Calculated properties

formula & space group & case & functional & remark & result \\
\hline
NbZn15Se16 & I-43m & - & DFT-r2SCAN & doubtful: the cell isn't fully relaxed & maximum site-projected spin moment 1.722 μB \\
Ba2LaRuS2O4 & I4/mmm & - & SevenNet-l3i5 (machine-learned potential) & not the ground state & average volume per atom 20.0 A^3/atom \\
Pd$_{4}$Zn$_{2}$SnGe & No. 123 & - & DFT-r2SCAN & - & DOS near E$_{F}$ (about ±0.4 eV) 0.362 states/eV per atom \\
Bi$_{2}$I$_{5}$Br & No. 1 & - & PBEsol+D3 & doubtful: it includes the strain energy of another functional's geometry & formation energy referenced to the R$\bar{3}$ phases of BiBr$_{3}$ and BiI$_{3}$ 3.661 meV/atom \\
La$_{2}$Pd$_{4}$CuGa$_{3}$ & No. 115 & neutral gallium on the palladium site (site 2 of 3), 30-atom supercell, referenced to the pure elements & DFT-HSE06 & doubtful: it includes the strain energy of another functional's geometry & formation energy E$_{f}$ 0.66 eV \\
Hf$_{4}$GaSnN$_{2}$ & No. 187 & tantalum atom occupying a hafnium lattice site (site 2 of 2), 1 in every 16 substituted & DFT-r2SCAN & - & substitution energy 1.14 eV \\
BaIrGa2 & P63/mmc & - & DFT-PBEsol & - & E$_{f}$ -0.49 eV atom⁻¹ \\
LiPdH & No. 123 & (110)-oriented surface, film 3.9 angstroms in thickness & WC & - & calculated energy band gap 0.00 eV \\